First-principles data

At the r²SCAN level, CdKNaSe₂ (space group I-4m2) (on the lattice of KNaCdTe2) (remark: without LO-TO splitting) shows a highest phonon wavenumber at q = 0 (without LO–TO splitting) of 221 1/cm.
According to GGA-PBEsol, Zr3Ti6CN2 (space group C2/m) (+2.4% biaxial strain in the (001) plane) has a mean density of states in a window of roughly ±0.4 eV centred on EF of 0.740 states/eV per atom, a strain energy per atom of 14.17 meV/atom and a direction-averaged in-plane stress σip (positive for tension) of 6.160 GPa.